DFT results

Ca$_{2}$Ni$_{2}$Ge$_{3}$ (Cmcm, orthorhombic) by r2SCAN => 3d-projected electron count per Ni site in the occupied bands 8.9, normalized first moment of the occupied Ni 3d projected density of states about E$_{F}$ -1.62 eV, 4s-projected electron count per Ge site in the occupied bands 1.5, normalized first moment of the occupied Ge 4s projected density of states about E$_{F}$ -8.69 eV, 4p-projected electron count per Ge site in the occupied bands 3.4, normalized first moment of the occupied Ge 4p projected density of states about E$_{F}$ -2.79 eV
YMoON2 (P1) by r2SCAN => 4d-projected electron count per Y site in the occupied bands 1.2, normalized first moment of the occupied Y 4d projected density of states about E$_{F}$ -4.83 eV, 4d-projected electron count per Mo site in the occupied bands 3.9, normalized first moment of the occupied Mo 4d projected density of states about E$_{F}$ -4.90 eV, 2p-projected electron count per O site in the occupied bands 4.9, normalized first moment of the occupied O 2p projected density of states about E$_{F}$ -4.90 eV